Computed values

the gas-phase abstraction Mo((CH3)3CN)2(N(CH3)2)2 + CH3 → Mo(CH3C(CH2)(CH3)N)((CH3)3CN)(N(CH3)2)2 + CH4 by transition-state theory with Eckart tunneling on PW6B95-D3(BJ)//ωB97X-D3(BJ) (remark: not checked against measurements) -> log10 of the high-pressure-limit rate constant (cm³ molecule⁻¹ s⁻¹) at 100 °C -18.3, log10 of the high-pressure-limit rate constant (cm³ molecule⁻¹ s⁻¹) at 200 °C -17.5, log10 of the high-pressure-limit rate constant (cm³ molecule⁻¹ s⁻¹) at 300 °C -16.8, log10 of the high-pressure-limit rate constant (cm³ molecule⁻¹ s⁻¹) at 400 °C -16.3
clean GaAs(001)-c(4×4)β, strained by +3.0% in its plane, neutral C atom on As's site, 1.35 nm² surface cell by r2SCAN+rVV10 (remark: this method missed its lab check; may include the trapping of the dopant's carrier) -> layer-8-to-surface segregation energy, negative if favored -0.01 eV, segregation energy from the eighth atomic layer to the second atomic layer (a fourfold site next to two anions) (negative if favourable) -0.22 eV, segregation energy from the eighth atomic layer to the second atomic layer (a threefold site next to one anion) (negative if favourable) -0.14 eV, segregation energy from the eighth atomic layer to the fourth atomic layer (negative if favourable) -0.50 eV, ΔE<sub>seg</sub> from layer 8 to layer 6 (negative values favour segregation) 0.00 eV